Simulation summary

When the gas-phase reaction Sn(OEt)4 + HF → SnF(OEt)3 + EtOH is calculated with transition-state theory on PBE0-D3(BJ) (remark: not checked against measurements; the saddle lies below the separated products; the reactants first form a complex; the barrier from the reactants' complex may be much higher), the log10 of the reaction frequency per molecule (s⁻¹) in 100 Pa of co-reactant at 200 °C is 6.2, the log10 of the reaction frequency per molecule (s⁻¹) in 100 Pa of co-reactant at 300 °C is 5.6 and the log10 of the reaction frequency per molecule (s⁻¹) in 100 Pa of co-reactant at 400 °C is 5.1.
We ran PBEsol + Boltzmann transport with electron-phonon scattering on antifluorite dirhodium phosphide (remark: the same calculation in r2SCAN missed its lab check) and found that its phonon-limited electrical resistivity at 295 K is 3.81 μΩ-cm and its phonon-limited electron mean free path at 295 K, calculated as ρλ divided by the phonon-limited resistivity is 25.0 nm.
We ran DFT-r2SCAN on the N_O substitution in the Mo(110)/amorphous Al2O3/Mo(110) sandwich containing 6.2 extra O per nm² (9.0 Å from the electrode's outer plane at interface 1, in the amorphous Al2O3, at a site bonded to 3 Al, 8.9×10¹³ per cm²) (remark: one site in one model; a lone defect's would differ; not checked against measurements) and found that its ΔEf at the gate-electrode Fermi level, N2 and O2 molecules as references is 3.92 eV.
When P on O's site in Pb2ZrTiO6 (R3m) (on the 9b site with 1 Zr + 1 Ti + 1 Pb neighbours at a mean 2.19 Å) is calculated with DFT-r2SCAN, the QTAIM charge of the P atom with the defect in the +5 charge state is 1.89 e, the QTAIM charge of the P atom with the defect in the +3 charge state is 1.16 e and the QTAIM charge of the P atom with the defect in the -1 charge state is -1.22 e.
We ran DFT-r2SCAN on Ag replacing Si at the (011) twin boundary of C54-type TiSi2 (0.88 solute atoms per nm², with a the shortest axis and c the longest) and found that its minimum Ag-Si internuclear distance is 2.38 angstrom, its minimum Ag-Ti internuclear distance is 2.63 angstrom, its Bader charge of the Ag solute is -0.66 e and its solute-induced expansion normal to the boundary (relative to the clean boundary) is 0.04 angstrom.
When oxygen interstitial at the Σ5 (310)[001] symmetric tilt GB in IrAl (CsCl structure type) (one solute atom per 0.85 nm²) is calculated with DFT-r2SCAN (remark: not checked against measurements), the change in ideal work of separation per segregant atom, Rice-Wang thermodynamic model, segregant at its most favourable site on either fracture surface (negative if embrittling) is -1.23 eV, the Δ(2γ_int), solute at its most stable site on either fracture surface is -0.23 J/m² and the surface segregation energy from an interstitial site in bulk IrAl, solute at its most stable site on either fracture surface (negative if bound) is -4.45 eV.
We ran rev-vdW-DF2 on the reaction Al(C2H5)(EtCp)* → Al(C2H5)* + (EtCp)* on Al/Ni-terminated NiAl(110) (remark: this method missed its lab check) and found that its barrier height from the adsorbed reactant to the transition state is 0.33 eV.
We ran ωB97M-V//ωB97X-D3(BJ) on gaseous CrO2(OH)⁻ (triplet, anion of: hydroxodioxochromium) (remark: the singlet is spin-contaminated, so the true gap may differ much) and found that its singlet–triplet electronic energy gap (ES − ET) is 0.22 eV.
When the reaction O-H* + SiMe2(NMe2)2 → O-SiMe(NMe2)2* + CH4 (first ligand exchange) on hydroxylated (101) surface of α-cristobalite SiO2, 4.9 OH nm⁻², all single silanols (1.63 nm² cell) is calculated with ωB97M-V//r2SCAN+rVV10 (remark: not checked against measurements), the ΔE_ads before reaction (negative if bound) is -0.95 eV, the energy of the separated products relative to the separated reactants is -1.98 eV, the reaction energy at the most stable site found, from separated reactants to separated products is -2.07 eV, the energy of reaction from isolated reactants to adsorbed products, before any product desorbs is -2.17 eV and the desorption energy of the gaseous product is 0.19 eV.
When the etch step (*Ge)2GeCl2 + Cl2(g) → (*Ge)GeCl3 + *GeCl (Cl2 breaking the Ge-Ge back bond; once the site has reacted with 1 Cl2) on Si0.5Ge0.5(100)-(2×1) with one Cl per dimer atom (at a site where one Ge atom starts bonded to Cl at 2.14, Cl at 2.25, Ge at 2.43, Ge at 2.53 Å, 1.22 nm² cell) is calculated with RPBE//r2SCAN+rVV10 (remark: r2SCAN+rVV10 missed its lab check on barriers; a lower path may exist; includes the strain of a crowded layer; one random arrangement of the alloy), the activation barrier relative to the adsorbed state is 1.00 eV, the energy of the TS referenced to the separated reactants is 1.11 eV, the reverse barrier is 2.39 eV and the overall barrier height, max(Ej − Ei) for state j after state i is 1.11 eV.
When an ordered monolayer of the alcohol C8H18O (R-OH → RO* + ½ H2, R = octyl) on bare Co(0001) surface (3.81 molecules per nm², 1 per cell) is calculated with rev-vdW-DF2 (remark: not checked against measurements; uncertain by about 0.2 μB), the coating-induced spin moment change of the ferromagnetic slab is 0.1 μB per molecule.
When a Br atom (bonded to Ti of the surface; accepting an H bond from O) of reacted HBr (split into Br (on Ti) and H (on O)) on clean anatase TiO2(101) (coverage 0.86 per nm²) is calculated with r2SCAN on r2SCAN+rVV10 geometries (remark: other products may be lower), the Bader atomic charge q(Br) in the electronic ground state is -0.57 e, the Br Bader charge (core-hole state, incl. hole charge) is 0.10 e and the number of electrons gained by the adsorbate on core-hole formation from Bader analysis, which overestimates the charge transfer is 0.33.
We ran RPBE//rev-vdW-DF2 on the reaction cyclo[CH(SiI)CHCHCHCH]* → cyclo[CH(Si)CHCHCHCH]* + I* on Si-terminated IrSi(011) (axes b < a < c) and found that its barrier height from the adsorbed reactant to the transition state is 0.35 eV.
When As in place of one Ru atom 0.2 Å below the Ru/Si-terminated CsCl-type RuSi(110) surface (As relaxes off the site) is calculated with rev-vdW-DF2 (remark: this method missed its lab check on pure metals; metastable, as the impurity lies lower away from the site), the substitution energy of As for Ru (As referenced to gas-phase AsH3 minus 3/2 H2, Ru to solid Ru) is 0.45 eV and the segregation energy relative to the equivalent site 4.2 Å below the surface (negative if this site is favored) is -3.00 eV.
When the reaction Ga* + F* + Hhfac(g) → Ga(hfac)* + HF(g) at a top Ga atom (originally bonded to 3 F and 2 O) on fluorinated β-Ga2O3(010) with 11.6×10¹⁴ F/cm² (1.37 nm² cell) is calculated with rev-vdW-DF2//r2SCAN+rVV10 (remark: not checked against measurements; a state may be metastable; the surface is metastable, as it has a lower form), the reaction energy of the ligand's uptake is -0.43 eV.
We ran harmonic transition-state theory on RPBE//rev-vdW-DF2 on scission of SiH2I2* into SiH2I* and I* on the (011) face of PtSi terminated by Si (axes b < a < c) (remark: the reactant is unbound in this method, so this means little) and found that its log10 of the rate constant of the forward reaction in s⁻¹ at 200 °C is 11.4, its log10 of the rate constant of the forward reaction in s⁻¹ at 300 °C is 11.6 and its log10 of the rate constant of the forward reaction in s⁻¹ at 400 °C is 11.8.